[r2SCAN+rVV10] W (110)–tungsten carbide-structured TaN (10−10) interface: reversible work per unit area to separate the interface into two free surfaces = 3.62 J/m², adhesion work (no more than twice the surface energy of the metal) = 3.62 J/m², wetting angle = 94 deg, separation between the metal and substrate slabs = 1.82 Å
[r2SCAN+rVV10] tetragonal Ba2OTe (001)/orthorhombic AlGaN2 (010) [wurtzite (10-10)]: work per unit area to separate the interface into two free surfaces = 1.15 J/m², shortest nearest-neighbor distance across the interface = 2.68 Å, interfacial dipole shift = -1.83 eV
[r2SCAN+rVV10] orthorhombic MoO3 (100)/tetragonal Sm2O2Te (102): work per unit area to separate the interface into two free surfaces = 0.84 J/m², shortest nearest-neighbor distance across the interface = 2.29 Å, interfacial dipole shift = 3.53 eV
[r2SCAN+rVV10] orthorhombic GeAsSe (001)/rhombohedral Ga2O3 (01-12): work per unit area to separate the interface into two free surfaces = 0.53 J/m², shortest nearest-neighbor distance across the interface = 2.74 Å, interfacial dipole shift = -0.94 eV